At the ωB97X-D3(BJ) level, gaseous LaF2⁻ (singlet, anion of: lanthanum difluoride) (remark: the ion may have a lower form) shows a zero-point energy of 0.066 eV.
According to ωB97X-D3(BJ), gaseous GeS2⁻ (doublet, anion of: germanium disulfide) has a zero-point energy of 0.070 eV.
According to ωB97X-D3(BJ), gaseous SiMe2(NMe2)⁺ (singlet, cation of: (dimethylamido)dimethylsilicon) has a zero-point energy of 4.318 eV.
At the ωB97X-D3(BJ) level, gaseous Ir(C5Me5)(CO)⁺ (doublet, cation of: carbonyl(pentamethylcyclopentadienyl)iridium) shows a zero-point energy of 6.315 eV.
According to ωB97X-D3(BJ), gaseous Ge(SiH3)2⁻ (doublet, anion of: bis(silyl)germanium) has a zero-point energy of 1.315 eV.
According to ωB97X-D3(BJ), gaseous GaCl(OH)⁻ (singlet, anion of: chloro(hydroxo)gallium) has a zero-point energy of 0.373 eV.
According to ωB97X-D3(BJ), gaseous OsI4⁻ (quartet, anion of: osmium tetraiodide) has a zero-point energy of 0.064 eV, a lowest vibrational frequency in the harmonic approximation of 12 cm-1 and a harmonic wavenumber of the highest-frequency mode of 212 cm-1.
At the ωB97X-D3(BJ) level, gaseous CH2=CMeCOOMe⁺ (doublet, cation of: methyl methacrylate) shows a zero-point energy of 3.314 eV.
According to ωB97X-D3(BJ), gaseous MoCl2(NMe2)⁺ (triplet, cation of: dichloro(dimethylamido)molybdenum) has a zero-point energy of 2.320 eV.
At the ωB97X-D3(BJ) level, gaseous Pt(MeCp)⁻ (singlet, rearranged, anion of: (methylcyclopentadienyl)platinum) shows a zero-point energy of 2.979 eV.
At the ωB97X-D3(BJ) level, gaseous IrH(PF3)3⁻ (doublet, anion of: hydridotris(trifluorophosphine)iridium) shows a zero-point energy of 1.042 eV.
According to ωB97X-D3(BJ), gaseous Si(SiCl3)Cl (name: chloro(trichlorosilyl)silicon) has a zero-point energy of 0.221 eV, a lowest vibrational frequency in the harmonic approximation of 14 cm-1 and a harmonic wavenumber of the highest-frequency mode of 612 cm-1.
At the ωB97X-D3(BJ) level, gaseous Et2O⁺ (doublet, cation of: diethyl ether) shows a zero-point energy of 3.633 eV.
At the ωB97X-D3(BJ) level, gaseous La(OH)3 (name: trihydroxolanthanum) shows a zero-point energy of 0.996 eV, a lowest vibrational frequency in the harmonic approximation of 37 cm-1 and a harmonic wavenumber of the highest-frequency mode of 3983 cm-1.
According to ωB97X-D3(BJ), gaseous AlMeEt⁻ (singlet, anion of: ethyl(methyl)aluminium) has a zero-point energy of 2.647 eV.
According to ωB97X-D3(BJ), gaseous GeMe3(O2CH)⁺ (doublet, cation of: (formato)trimethylgermane) has a zero-point energy of 3.615 eV.
At the ωB97X-D3(BJ) level, gaseous ZrF4(SMe2) (name: (dimethyl sulfide)tetrafluorozirconium) shows a zero-point energy of 2.353 eV.
At the ωB97X-D3(BJ) level, gaseous Rh(SiH3)(CO)3⁺ (doublet, cation of: tricarbonyl(silyl)rhodium) shows a zero-point energy of 1.346 eV.
At the ωB97X-D3(BJ) level, gaseous Zn(CF3)⁻ (singlet, anion of: (trifluoromethyl)zinc) shows a zero-point energy of 0.307 eV, a lowest vibrational frequency in the harmonic approximation of 105 cm-1 and a harmonic wavenumber of the highest-frequency mode of 1104 cm-1.
According to ωB97X-D3(BJ), gaseous SnMe2(CF3)⁺ (singlet, cation of: dimethyl(trifluoromethyl)tin) has a zero-point energy of 2.342 eV.
At the ωB97X-D3(BJ) level, gaseous AlMe3(thf)⁺ (doublet, cation of: trimethyl(tetrahydrofuran)aluminium) shows a zero-point energy of 6.148 eV.
According to ωB97X-D3(BJ), gaseous W(NMe2)⁺ (quintet, cation of: (dimethylamido)tungsten) has a zero-point energy of 2.243 eV.
At the ωB97X-D3(BJ) level, gaseous CoCl(CO)⁻ (doublet, anion of: carbonylchlorocobalt) shows a zero-point energy of 0.248 eV, a lowest vibrational frequency in the harmonic approximation of 85 cm-1 and a harmonic wavenumber of the highest-frequency mode of 1956 cm-1.
At the ωB97X-D3(BJ) level, gaseous SiCpMe2⁺ (singlet, cation of: (cyclopentadienyl)dimethylsilicon) shows a zero-point energy of 4.340 eV.